compound	symmetry	functional	permittivity at 633 nm (ε1)	permittivity at 633 nm (ε2)
orthorhombic BaBiP	Cmcm	r2SCAN+rVV10	-4.3	2.5
tetragonal LaMg2Rh2	I4/mmm	DFT (r2SCAN)	-1.2	21
monoclinic Li2V6O13	C2/m	r2SCAN+U	5.5	2.0
Hf4Ru3Rh	Pmmm	DFT (r2SCAN)	3.3	18
ThRuIn	C2/m	DFT (r2SCAN)	2.0	21
orthorhombic Ca2Au2Bi	Cmmm	r2SCAN+rVV10	1.9	11
orthorhombic Pd3Cu2Al	Cmmm	DFT (r2SCAN)	-9.3	16
Sc2CoAu	P4/mmm	DFT (r2SCAN)	1.2	12
orthorhombic Sr3In3Al2	Cmcm	DFT (r2SCAN)	1.9	23
trigonal LaYNi2P2	P-3m1	DFT (r2SCAN)	3.5	11
orthorhombic Sc2ZrIr	Pnma	DFT (r2SCAN)	-1.3	19
Ga3Bi	P4mm	DFT (r2SCAN)	-21	45
cubic ScTiNi4	F-43m	DFT (r2SCAN)	-21	23
Pt8Zn2Al	C2/m	DFT (r2SCAN)	-8.4	27
orthorhombic Y4GaSn3	Pmm2	DFT (r2SCAN)	8.4	13
MnRhGe	Ima2	DFT (r2SCAN)	4.5	19
tetragonal TiCo2Al3	P4/mmm	DFT (r2SCAN)	0.19	16
monoclinic Ba3Ga2Sn4	C2/m	DFT (r2SCAN)	11	21
hexagonal Zr4AlGeC2	P-6m2	DFT (r2SCAN)	1.9	15
rhombohedral PtAuZn6	R-3m	DFT (r2SCAN)	-11	19
Ca2InGa2	C2/m	DFT (r2SCAN)	-0.35	22
orthorhombic Ba2Ga5Ge	Cmcm	DFT (r2SCAN)	3.0	23
orthorhombic Ag6AuZn5	Immm	DFT (r2SCAN)	-14	6.2
cubic CsNi2F6	Fd-3m	r2SCAN+U	1.3	0.34